Simulation summary

Cu₆GeO₈ (space group Fm3̄m), at a pressure of 6 GPa; LAK; density of states within about 0.4 eV of the Fermi level: 0.417 states/eV per atom
SnSi5 (space group P-3m1), on the lattice of GeSi5; DFT-PBEsol; density of states within about 0.4 eV of the Fermi level: 0.187 states/eV per atom
Fe₁₄CoPd (space group I4/mmm); DFT-PBEsol; density of states within about 0.4 eV of the Fermi level: 0.875 states/eV per atom; spin polarisation near the Fermi level: 3.78 %; largest spin moment on one atom: 2.509 μB
TaW₂SnS₈ (space group P3m1), [112̄0] axis strained by +3%, remaining dimensions unchanged; DFT (LDA); density of states within about 0.4 eV of the Fermi level: 0.226 states/eV per atom